First-principles data

DFT (r2SCAN) predicts that V6Mo5In [Immm, #71] has a mass density of 8.473 g/cm^3, a mean nearest-neighbour distance of 2.630 Å, a length of lattice vector a of 4.349 Å, a unit-cell parameter b of 6.199 Å, a lattice constant c of 13.09 Å and an average distance from Mo to its 8 nearest neighbors of 2.658 Å.

DFT (PBEsol) predicts that ZnAl2O4 [Cmcm] has a mass density of 5.003 g/cm^3, a mean nearest-neighbour distance of 1.911 Å, a length of lattice vector a of 2.785 Å, a unit-cell parameter b of 9.206 Å, a lattice constant c of 9.493 Å and an average distance from Zn to its 6 nearest neighbors of 2.161 Å. In the lab, ZnAl2O4 (gahnite, Fd-3m) shows a density of 4.55 g/cm³ (given as specific gravity).

DFT (r2SCAN) gives ordered CoAl0.75Ga1.25 [P-43m, #215] a mass density of 6.300 g/cm^3, a mean nearest-neighbour distance of 2.420 Å, a length of lattice vector a of 5.597 Å, an average distance from Al to its 4 nearest neighbors of 2.427 Å and an average distance from Ga to its 4 nearest neighbors of 2.422 Å.

DFT (r2SCAN) gives MoPdSe4 [P21/c] (remark: doubtful: a missing or small moment may come from starting with too little spin, or none) a mass density of 7.304 g/cm^3, a mean nearest-neighbour distance of 2.513 Å, a length of lattice vector a of 6.115 Å, a unit-cell parameter b of 6.196 Å, a lattice constant c of 6.219 Å and an average distance from Mo to its 6 nearest neighbors of 2.511 Å.

DFT (r2SCAN) predicts that Hf10Zn4AlGa [Cmmm, #65] has a mass density of 11.76 g/cm^3, a mean nearest-neighbour distance of 2.924 Å, a length of lattice vector a of 6.073 Å, a unit-cell parameter b of 16.41 Å, a lattice constant c of 6.072 Å and an average distance from Al to its 12 nearest neighbors of 3.044 Å.

r2SCAN+D3(BJ) gives MoWVSe6 [Cm] a mass density of 7.287 g/cm^3, a mean nearest-neighbour distance of 2.501 Å, a length of lattice vector a of 13.01 Å, a unit-cell parameter b of 3.306 Å, a lattice constant c of 9.989 Å and a lattice angle β of the conventional cell of 121.4 deg.

DFT (PBEsol) predicts that NaGaTe2 [I-42d, #122] has a mass density of 4.373 g/cm^3, a mean nearest-neighbour distance of 2.736 Å, a length of lattice vector a of 7.173 Å, a lattice constant c of 10.27 Å and an average distance from Na to its 4 nearest neighbors of 3.103 Å.

DFT (r2SCAN) gives Zr2CuAg3Si4 [C222, #21] a mass density of 6.941 g/cm^3, a mean nearest-neighbour distance of 2.486 Å, a length of lattice vector a of 5.468 Å, a unit-cell parameter b of 10.89 Å, a lattice constant c of 5.479 Å and an average distance from Cu to its 8 nearest neighbors of 2.593 Å.

DFT (r2SCAN) predicts that Mg3La3Cu3As2P4 [Cm, #8] has a mass density of 4.992 g/cm^3, a mean nearest-neighbour distance of 2.588 Å, a length of lattice vector a of 7.249 Å, a unit-cell parameter b of 12.55 Å, a lattice constant c of 6.977 Å and a lattice angle β of the conventional cell of 90.07 deg.

hybrid DFT (HSE06) predicts that CuAgZn4Al2Se8 [Cm, #8] has a mass density of 4.971 g/cm^3, a mean nearest-neighbour distance of 2.413 Å, a length of lattice vector a of 13.32 Å, a unit-cell parameter b of 7.994 Å, a lattice constant c of 9.667 Å and a lattice angle β of the conventional cell of 133.4 deg.

DFT (PBEsol) gives HfZrSi2O8 [I-4, #82] a mass density of 6.481 g/cm^3, a mean nearest-neighbour distance of 1.739 Å, a length of lattice vector a of 4.726 Å, a lattice constant c of 10.41 Å and an average distance from Si to its 4 nearest neighbors of 1.660 Å.

DFT (r2SCAN) predicts that WCoRh [Imm2, #44] has a mass density of 14.17 g/cm^3, a mean nearest-neighbour distance of 2.642 Å and an average distance from Rh to its 12 nearest neighbors of 2.675 Å.

DFT (PBEsol) predicts that Ti4CuNiAl6 [P-3m1] has a mass density of 4.472 g/cm^3, a mean nearest-neighbour distance of 2.563 Å, a length of lattice vector a of 5.114 Å, a lattice constant c of 7.798 Å, an average distance from Ni to its 6 nearest neighbors of 2.431 Å and an average distance from Cu to its 6 nearest neighbors of 2.482 Å.

DFT (r2SCAN) predicts that La2Pt2Mg [P4/mbm, #127] has a mass density of 9.286 g/cm^3, a mean nearest-neighbour distance of 2.979 Å, a length of lattice vector a of 7.842 Å, a lattice constant c of 4.026 Å and an average distance from Mg to its 4 nearest neighbors of 3.045 Å.

DFT (r2SCAN) gives Sr8Cd2In2SnSi3 [Fmm2, #42] a mass density of 4.288 g/cm^3, a mean nearest-neighbour distance of 3.089 Å, a length of lattice vector a of 9.072 Å, a unit-cell parameter b of 9.600 Å, a lattice constant c of 24.16 Å and an average distance from Si to its 2 nearest neighbors of 2.761 Å.

DFT (PBEsol) predicts that SrCa3Se4 [Pm-3m] has a mass density of 4.089 g/cm^3, a mean nearest-neighbour distance of 2.984 Å, a length of lattice vector a of 5.969 Å, an average distance from Sr to its 6 nearest neighbors of 2.984 Å and an average distance from Ca to its 6 nearest neighbors of 2.984 Å.

DFT (r2SCAN) gives Y3ScSi6Ge6 [Cm] a mass density of 4.927 g/cm^3, a mean nearest-neighbour distance of 2.527 Å, a length of lattice vector a of 20.74 Å, a unit-cell parameter b of 3.895 Å, a lattice constant c of 7.644 Å and a lattice angle β of the conventional cell of 90.00 deg.

DFT (r2SCAN) predicts that PdFeCu3Ni2 [P1, #1] has a mass density of 9.438 g/cm^3, a mean nearest-neighbour distance of 2.489 Å, a length of lattice vector a of 4.380 Å, a unit-cell parameter b of 4.439 Å, a lattice constant c of 4.465 Å and an average distance from Cu to its 12 nearest neighbors of 2.557 Å.

DFT (r2SCAN) gives Hf4CuAg3Ge8 [I-42m, #121] a mass density of 10.11 g/cm^3, a mean nearest-neighbour distance of 2.699 Å, a length of lattice vector a of 5.401 Å, a lattice constant c of 18.95 Å, an average distance from Cu to its 8 nearest neighbors of 2.674 Å and an average distance from Ag to its 8 nearest neighbors of 2.698 Å.

DFT (r2SCAN) gives Cr3OsS4 [P-1, #2] a mass density of 7.079 g/cm^3, a mean nearest-neighbour distance of 2.253 Å, a length of lattice vector a of 6.080 Å, a unit-cell parameter b of 6.114 Å, a lattice constant c of 6.140 Å and an average distance from Cr to its 5 nearest neighbors of 2.320 Å.

DFT (PBEsol) predicts that TiSi2O6 [Cc, #9] has a mass density of 2.332 g/cm^3, a mean nearest-neighbour distance of 1.646 Å, a length of lattice vector a of 14.48 Å, a unit-cell parameter b of 5.458 Å, a lattice constant c of 9.142 Å and a lattice angle β of the conventional cell of 127.9 deg.

HSE06+D3 gives Sc8Se6Te3S3 [P2/m] a mass density of 4.271 g/cm^3, a mean nearest-neighbour distance of 2.632 Å, a length of lattice vector a of 6.727 Å, a unit-cell parameter b of 3.882 Å, a lattice constant c of 19.65 Å and a lattice angle β of the conventional cell of 96.05 deg.

DFT (r2SCAN) gives TiCu2Ag6 [Immm, #71] a mass density of 9.432 g/cm^3, a mean nearest-neighbour distance of 2.792 Å, a length of lattice vector a of 3.959 Å, a unit-cell parameter b of 8.510 Å, a lattice constant c of 8.594 Å and an average distance from Cu to its 12 nearest neighbors of 2.820 Å.

DFT (r2SCAN) gives Ag4AuSn [C2/m] a mass density of 11.29 g/cm^3, a mean nearest-neighbour distance of 2.917 Å, a length of lattice vector a of 5.172 Å, a unit-cell parameter b of 8.799 Å, a lattice constant c of 5.182 Å and a lattice angle β of the conventional cell of 111.3 deg.

hybrid DFT (HSE06) predicts that Cs3RbTe2Cl8Br4 [P-4m2, #115] has a mass density of 3.476 g/cm^3, a mean nearest-neighbour distance of 2.866 Å, a length of lattice vector a of 7.722 Å, a lattice constant c of 10.76 Å, an average distance from Cs to its 12 nearest neighbors of 3.853 Å and an average distance from Rb to its 12 nearest neighbors of 3.820 Å.

DFT (r2SCAN) gives La4Zn8In3Ga [Fmm2] a mass density of 7.090 g/cm^3, a mean nearest-neighbour distance of 2.784 Å, a length of lattice vector a of 8.480 Å, a unit-cell parameter b of 10.75 Å, a lattice constant c of 15.34 Å and an average distance from In to its 4 nearest neighbors of 2.871 Å.

DFT (r2SCAN) predicts that Ag2In2SeTe3 [C2, #5] has a mass density of 5.798 g/cm^3, a mean nearest-neighbour distance of 2.703 Å, a length of lattice vector a of 14.07 Å, a unit-cell parameter b of 6.443 Å, a lattice constant c of 6.405 Å and a lattice angle β of the conventional cell of 116.5 deg.

hybrid DFT (HSE06) predicts that Zr4Pd4In2BiSb [I-4, #82] has a mass density of 8.677 g/cm^3, a mean nearest-neighbour distance of 2.733 Å, a length of lattice vector a of 6.361 Å, a lattice constant c of 12.78 Å, an average distance from Sb to its 4 nearest neighbors of 2.715 Å and an average distance from Bi to its 4 nearest neighbors of 2.778 Å.

DFT (r2SCAN) gives Cu3Ag3O2 [P1] a mass density of 8.720 g/cm^3, a mean nearest-neighbour distance of 2.107 Å, a length of lattice vector a of 4.722 Å, a unit-cell parameter b of 4.965 Å, a lattice constant c of 5.054 Å and an average distance from Ag to its 2 nearest neighbors of 2.380 Å.

DFT (r2SCAN) gives Hf2TaRh3Zn6 [Cmm2] a mass density of 11.15 g/cm^3, a mean nearest-neighbour distance of 2.629 Å, a length of lattice vector a of 4.321 Å, a unit-cell parameter b of 12.99 Å, a lattice constant c of 6.571 Å and an average distance from Ta to its 14 nearest neighbors of 2.926 Å.

DFT (r2SCAN) predicts that Ba2Sr2ZnHgBi4 [Cm, #8] has a mass density of 7.050 g/cm^3, a mean nearest-neighbour distance of 3.135 Å, a length of lattice vector a of 18.73 Å, a unit-cell parameter b of 4.914 Å, a lattice constant c of 7.942 Å and a lattice angle β of the conventional cell of 90.78 deg.

DFT (r2SCAN) gives Ti3SiGe5 [C2, #5] a mass density of 6.373 g/cm^3, a mean nearest-neighbour distance of 2.637 Å, a length of lattice vector a of 4.882 Å, a unit-cell parameter b of 8.456 Å, a lattice constant c of 6.752 Å and a lattice angle β of the conventional cell of 90.05 deg.